r2SCAN+rVV10 predicts that Im-3m Na(110) on Pnma Ni2Si(001) has a work of separation W_sep of 1.63 J/m², a shortest interatomic distance across the interface of 2.72 angstrom and a contact potential V_c of -1.79 eV.
r2SCAN+rVV10 predicts that a film of Au(111) on NiGe(210) has a work of separation W_sep of 2.09 J/m², a work of adhesion (limited to the metal's work of cohesion) of 2.09 J/m², a contact angle of 45 ° and an interlayer distance at the interface of 1.74 angstrom.